Computed values

crystal & symmetry & system & functional & remark & result \\
\hline
Zn5HgS6 & P1 & - & rVV10 & - & θD^el 302.2 K; harmonic average of the effective mass of holes over crystal directions 0.555 m_0 \\
ScTaAl4 & F-43m & neutral Ta vacancy, 24-atom cell & DFT (r2SCAN) & - & average displacement of first-nearest-neighbor atoms away from the defect site 0.035 angstrom; largest displacement magnitude among host-lattice atoms 0.085 angstrom \\
MgHg3S3Se & R3m & (11-20) surface, 10.4 Å film & hybrid DFT (HSE06) & - & calculated bandgap 1.62 eV \\
Cu2SiSeTe2(100) slab & Cmc2_1 & 12.2 Å thick layer & HLE17 & - & EA 5.06 eV \\
NbPd6Zn & P4/mmm & - & r2SCAN+SOC & - & calculated bandgap 0.00 eV \\
Pb2Sn2S3Se(110) slab & P4mm & 8.8 Å thick layer & DFT (LDA) & - & EA 3.92 eV \\
Cu3AsS4 & P-43m & neutral copper-site vacancy (V_{Cu}), vs. pure elements, 32 atoms/cell & DFT (LDA) & doubtful: it includes the strain energy of another functional's geometry & formation energy E_f 1.12 eV \\
Ga2SeS & - & sheet & hybrid DFT (HSE06) & - & EA 3.43 eV \\